{"compound": "Ga5AlP3As3", "space_group": "P1", "system": "neutral arsenic antisite on the phosphorus site (site 1 of 3), 36-atom host supercell, chemical potentials taken from the elemental phases", "method": "GGA-PBEsol", "formation energy E_f [eV]": 0.19}
{"compound": "Si7C", "space_group": "P-43m", "system": "neutral Si-on-C antisite, 32-atom cell, Si-rich", "method": "LDA", "remark": "doubtful: it includes the strain energy of another functional's geometry", "formation energy E_f [eV]": -0.58}
{"compound": "TaNb2C3", "space_group": "P2/m", "system": "neutral missing carbon atom (site 3 of 4), 24-atom host supercell, chemical potentials taken from the elemental phases", "method": "MACE-MPA-0 (machine-learned potential)", "formation energy E_f [eV]": 0.26}
{"compound": "SnGe4STe4", "space_group": "Cm", "system": "neutral Ge vacancy (site 2 of 4), 30-atom cell, from the pure elements", "method": "rev-vdW-DF2", "remark": "doubtful: it includes the strain energy of another functional's geometry", "formation energy E_f [eV]": 1.24}
{"compound": "Hf3NbO8", "space_group": "Pmm2", "system": "neutral interstitial fluorine atom, 24-atom host supercell, chemical potentials taken from the elemental phases", "method": "SevenNet-l3i5 (machine-learned potential)", "formation energy E_f [eV]": -2.76}
{"compound": "ordered Hf0.125Zr0.875N", "space_group": "C2/m", "system": "neutral interstitial hydrogen atom, 32-atom host supercell, chemical potentials taken from the elemental phases", "method": "r2SCAN+D3(BJ)-ATM", "remark": "doubtful: it includes the strain energy of another functional's geometry", "formation energy E_f [eV]": 1.26}
{"compound": "YAl2In2N5", "space_group": "R3m", "system": "neutral missing nitrogen atom (next to 6 In), 40-atom host supercell, chemical potentials taken from the elemental phases", "method": "LDA", "formation energy E_f [eV]": 1.98}
{"compound": "KLaHf2O6", "space_group": "I-42m", "system": "neutral lanthanum antisite on the hafnium site, 40-atom host supercell, chemical potentials taken from the elemental phases", "method": "GGA-PBEsol", "formation energy E_f [eV]": 4.90}
{"compound": "HfSn2S4Se2", "system": "neutral missing selenium atom (next to 3 Sn) in a sheet, 27-atom host supercell, chemical potentials taken from the elemental phases", "method": "vdW-DF-cx", "remark": "doubtful: it includes the strain energy of another functional's geometry", "formation energy E_f [eV]": 0.92}
{"compound": "ordered TiSi0.75Ge0.25", "space_group": "Fmmm", "system": "neutral missing germanium atom, 32-atom host supercell, chemical potentials taken from the elemental phases", "method": "GGA-PBEsol", "formation energy E_f [eV]": 2.06}
{"compound": "ordered Ge0.5SiSn0.5C", "space_group": "P3m1", "system": "neutral missing carbon atom (next to 4 Si), 24-atom host supercell, chemical potentials taken from the elemental phases", "method": "r²SCAN", "formation energy E_f [eV]": -0.27}
{"compound": "TaPbS2", "space_group": "P6_3/mmc", "system": "neutral native tantalum interstitial, 32-atom host supercell, chemical potentials taken from the elemental phases", "method": "GGA-PBE", "remark": "doubtful: it includes the strain energy of another functional's geometry", "formation energy E_f [eV]": 3.05}
{"compound": "δ′-niobium nitride", "space_group": "P6_3/mmc", "system": "neutral missing nitrogen atom, nitrogen-rich, 36 atoms/cell", "method": "GGA-PBEsol", "formation energy E_f [eV]": 3.16}
{"compound": "ordered Sc0.8Al0.2N", "space_group": "C2/m", "system": "neutral missing scandium atom (site 1 of 2), 30-atom host supercell, chemical potentials taken from the elemental phases", "method": "MACE-MPA-0 (machine-learned potential)", "formation energy E_f [eV]": 7.77}
{"compound": "gallium arsenide", "system": "neutral native gallium interstitial, arsenic-rich, 32 atoms/cell", "method": "GGA-PBEsol", "remark": "doubtful: it includes the strain energy of another functional's geometry", "formation energy E_f [eV]": 2.95}
{"compound": "TiMoS4", "space_group": "P-6m2", "system": "neutral missing sulfur atom (next to 3 Mo), 24-atom host supercell, chemical potentials taken from the elemental phases", "method": "r2SCAN+rVV10", "remark": "doubtful: it includes the strain energy of another functional's geometry", "formation energy E_f [eV]": 3.53}
{"compound": "ordered Cd0.5Zn0.5S", "space_group": "R3m", "system": "neutral missing cadmium atom (site 2 of 2), 32-atom host supercell, chemical potentials taken from the elemental phases", "method": "PET-OMAD-S (machine-learned potential)", "formation energy E_f [eV]": 3.57}
{"compound": "LiAlSn2O6", "space_group": "R3", "system": "neutral missing tin atom (site 1 of 2), 40-atom host supercell, chemical potentials taken from the elemental phases", "method": "GGA-PBEsol", "formation energy E_f [eV]": 9.96}
{"compound": "K4ZnPAs", "space_group": "R3m", "system": "neutral phosphorus antisite on the arsenic site, 28-atom host supercell, chemical potentials taken from the elemental phases", "method": "GGA-PBEsol", "formation energy E_f [eV]": 0.15}
{"compound": "inverse Heusler Mn2CoSi", "space_group": "F-43m", "system": "neutral missing cobalt atom, 32-atom host supercell, chemical potentials taken from the elemental phases", "method": "GGA-PBE", "remark": "doubtful", "formation energy E_f [eV]": 0.80}
{"compound": "Be2YNbSi2", "space_group": "P-3m1", "system": "neutral beryllium antisite on the silicon site, 24-atom host supercell, chemical potentials taken from the elemental phases", "method": "PET-OMat-S (machine-learned potential)", "formation energy E_f [eV]": 1.04}
{"compound": "InAl3N4", "space_group": "P3m1", "system": "neutral O interstitial, 32-atom cell, from the pure elements", "method": "SCAN", "remark": "doubtful: it includes the strain energy of another functional's geometry", "formation energy E_f [eV]": 0.42}
{"compound": "ordered PbS0.25Se0.5Te0.25", "space_group": "Pmm2", "system": "neutral missing selenium atom (site 2 of 2), 32-atom host supercell, chemical potentials taken from the elemental phases", "method": "r²SCAN", "remark": "doubtful: it includes the strain energy of another functional's geometry", "formation energy E_f [eV]": 2.36}
{"compound": "ordered Sn0.5Si0.5O2", "space_group": "Cmmm", "system": "neutral missing silicon atom, 24-atom host supercell, chemical potentials taken from the elemental phases", "method": "MACE-MPA-0 (machine-learned potential)", "formation energy E_f [eV]": 12.88}